First-principles data

When TiV3C2Ge2 (space group P3m1) is calculated with HSE06, the DOS within ~0.4 eV of EF is 0.382 states/eV per atom.

When a C substitutional on N (C_N) (site 3 of 8) in Hf3Zr2V3N8 (space group No. 160) (with 12.5% carbon) is calculated with optB88-vdW (remark: doubtful: the cell's symmetry or starting geometry may have kept it from a lower structure), the DOS within ~0.4 eV of EF is 0.570 states/eV per atom.